We ran r²SCAN on In impurity in NiSi [Pnma] (rich limits set by the pure elements or spontaneous vacancies, ignoring other compounds) (remark: this method missed its lab check; this route is in doubt) and found that its equilibrium activation energy Q for diffusion via Si vacancies in the Ni-rich limit, measured from its lowest-energy site is 1.99 eV and its equilibrium activation energy Q for diffusion via Si vacancies in the Si-rich limit, measured from its lowest-energy site is 2.94 eV.

When Sn impurity in CoSi₂ [Fm3̄m] (rich limits set by the pure elements or spontaneous vacancies, ignoring other compounds) is calculated with r²SCAN (remark: this method missed its lab check; this route is in doubt), the equilibrium activation energy Q for diffusion via Si vacancies in the Co-rich limit, measured from its lowest-energy site is 2.99 eV and the equilibrium activation energy Q for diffusion via Si vacancies in the Si-rich limit, measured from its lowest-energy site is 3.60 eV.

When dissolved Ge in TiSi2 [Fddd] (rich limits set by the pure elements or spontaneous vacancies, ignoring other compounds) is calculated with optB86b-vdW on r2SCAN geometries (remark: the same calculation in r2SCAN missed its lab check), the equilibrium activation energy Q for diffusion via Si vacancies in the Ti-rich limit, measured from its lowest-energy site is 2.10 eV and the equilibrium activation energy Q for diffusion via Si vacancies in the Si-rich limit, measured from its lowest-energy site is 2.93 eV.